Calculated properties

1. Pd$_3$CaSr$_2$Sb$_4$ [P$\bar{4}$m2], neutral Vac$_{\mathrm{Sb}}$ defect (site 1 of 3), 30-atom cell, from the pure elements: PET-OMat-S (machine-learned potential) defect formation enthalpy ΔH$_f$ 1.06 eV
2. CsGeO6I [P312], neutral Li interstitial, 27-atom cell, from the pure elements: r²SCAN defect formation enthalpy ΔH$_f$ -2.06 eV
3. PMCA CZTS, neutral Vac$_{\mathrm{Cu}}$ defect, 32-atom cell, from the pure elements: PET-OMat-S (machine-learned potential) defect formation enthalpy ΔH$_f$ 0.64 eV
4. NbPt [P4/mmm], neutral H interstitial, 32-atom cell, Nb-rich: MACE-MPA-0 (machine-learned potential) defect formation enthalpy ΔH$_f$ 0.02 eV